First-principles data

YPtAlGe (space group Cmcm), (001) in-plane biaxial strain of -4.5% by PET-OMAD-S (machine-learned potential) -> E(ε) − E(0) 32.54 meV atom⁻¹, direction-averaged in-plane stress σip (positive for tension) -6.886 GPa
Ag2Al2S3Te (space group C2), +1.6% uniaxial strain along [001] by PET-MAD-S 1.6 (machine-learned potential) -> average volume per atom 23 Å³ per atom
HfZr₃P₄ (space group P-3m1), 20% unlike-species pairs, P-3m1 ordering by PET-OMAD-S (machine-learned potential) -> E_f -1.5 eV atom⁻¹
Ir₂HgGa (space group P4₂/mmc) by SevenNet-0 (machine-learned potential) -> average volume per atom 16 Å³ per atom
B₃AlAs₄ (space group Amm2) by DFT (LDA) -> calculated minimum direct energy gap 0.580 eV
Ca₃Mg₂Cu₂As₄ (space group P-3m1) by DFT-r2SCAN -> a 4.237 Å, lattice parameter c 15.09 Å, density 4.216 g/cm3, mean nearest-neighbour (NN) spacing 2.670 Å
HfFe₂Ge (space group Fm-3m) by SevenNet-0 (machine-learned potential) -> E_f -0.4 eV atom⁻¹
NaLi₂Rh₃Se₆ (space group R-3), in the unit cell of NaLi₂Rh₃S₆ by DFT-r2SCAN -> me* 0.48 mₑ
SrMoS₃ (space group Pm-3m) by PET-MAD-S 1.6 (machine-learned potential) (remark: without LO-TO splitting) -> highest-frequency Γ mode without LO–TO splitting 379 1/cm
Zr2Sn (space group P63/mmc) by DFT-PBEsol -> bulk modulus 117 GPa
Ca2Y3TiO8 (space group Cm) by DFT-r2SCAN -> E_f -3.5 eV atom⁻¹
TiPt₂S₃Se₃ (space group P3m1), in the unit cell of HfPt₂S₃Se₃ by rVV10 -> Voigt–Reuss–Hill shear modulus 25.19 GPa, Young's modulus (Voigt–Reuss–Hill average) 61.47 GPa, elastic modulus C11 132.7 GPa, elastic modulus C12 34.37 GPa, elastic modulus C13 18.26 GPa, elastic modulus C33 25.81 GPa
Ru2BiO6 (space group P-31m), +3% biaxial strain in the (0001) plane by DFT-PBEsol -> E(ε) − E(0) 14.90 meV atom⁻¹, direction-averaged in-plane stress σip (positive for tension) 6.793 GPa
TaIrCoZn (space group F-43m) by BLYP -> average DOS within approximately ±0.2 eV of the Fermi level 0.500 states/eV per atom, average band velocity magnitude at EF 3.060 10⁵ m/s, electron spin polarization in an energy window around EF 29.75 %, maximum site-projected spin moment 0.860 μB
Cu4I3Cl (space group P-43m), -1% biaxial strain in the (001) plane by optB88-vdW -> calculated minimum direct energy gap 0.969 eV
Bi₂SbS₂ (space group C2/m), in the unit cell of Bi₂AsS₂ by DFT-HSE06 -> calculated minimum direct energy gap 0.402 eV